First-principles data

With optB88-vdW//rev-vdW-DF2, we obtain for the reaction Ru(chd)* + O* → Ru(cyclo[CH2CHCHCHCHCH])* + OH* on Ru(10-15) (chd: 1,3-cyclohexadiene) (remark: this method puts whole depositions too far uphill) a ΔE of reaction with adsorbates at infinite separation of -0.06 eV.

With optB88-vdW//rev-vdW-DF2, we obtain for the reaction cyclo[CH2CH2CH2CH2CHCH]* → cyclo[CH2CH2CH2CHCHCH]* + H* on Mo(111) (remark: not checked against measurements) a ΔE of reaction with adsorbates at infinite separation of -0.29 eV.